With hybrid DFT (HSE06), we obtain for tetragonal (P42/nmc) HfO2 doped with 12.5 at.% Te (cation basis) (stress-free, one quasi-random Hf28Te4O64 cell) (remark: the same calculation in r2SCAN+rVV10 missed its lab check; the tetragonal cell is distorted, and is tetragonal only on average) a mean strain-clamped static permittivity, electronic plus ionic of 34.3, a lowest principal clamped static permittivity ε^S of 21.4, a middle principal static relative permittivity at fixed strain of 33.8 and a largest principal low-frequency dielectric constant, clamped (fixed strain) of 47.7. Calculations on monoclinic P21/c HfO2 with 6.25% cation-site Sc doping and 1.56% of O sites vacant for charge compensation (clamped to the polar phase's (111) plane at -2% biaxial strain, in its own lowest orientation, one quasi-random Hf30Sc2O63 cell) with DFT (PBEsol) (remark: not checked against measurements; the monoclinic phase is strongly distorted) yield a mean strain-clamped static permittivity, electronic plus ionic of 21.1, a clamped out-of-plane static permittivity, long axis ≈55° and twofold axis ≈55° from the film normal, normal within its acute angle of 21.3, an ε_∞ (mean) of 4.92, a lowest principal clamped static permittivity ε^S of 15.7, a middle principal static relative permittivity at fixed strain of 20.5 and a largest principal low-frequency dielectric constant, clamped (fixed strain) of 27.1.